Computed values

Formula & Symmetry & Theory & Remark & Total magnetic moment per atom [Bohr magnetons per atom] \\
\hline
rhombohedral Sc2GeSe4 & R-3m, no. 166 & r2SCAN meta-GGA & - & 0.0 \\
rhombohedral MgAl3(NO2)F12 & R-3m, no. 166 & r2SCAN+rVV10 & - & 0.0 \\
hexagonal Zr3Al2SiC5 & P6_3mc, no. 186 & r2SCAN+rVV10 & - & 0.0 \\
Nd(OH)2F & P21/m & r2SCAN+rVV10 & 4f moments left out & 0.0 \\
monoclinic mercury aluminum tin fluoride (Hg3AlSn2F9) & C2/m, no. 12 & B3LYP & - & 0.0 \\
Hg3As2Se6 & I-43m & r2SCAN+rVV10 & - & 0.0 \\
tetragonal actinium tantalum oxide (AcTa2O6) & P4/mmm, no. 123 & r2SCAN meta-GGA & - & 0.0 \\
Sc15Os5C19 & P-1 & r2SCAN+rVV10 & - & 0.0 \\
icosahedral boron arsenide (B6As) & - & r2SCAN meta-GGA & - & 0.0 \\
cubic strontium cadmium antimonide (Sr3Cd3Sb4) & I-43d, no. 220 & r2SCANh & - & 0.0 \\
NaCuO2 & Cmcm & r2SCAN+U & - & 0.0 \\
hexagonal platinum boride (Pt2B) & P6_3/mmc, no. 194 & r2SCAN meta-GGA & - & 0.0 \\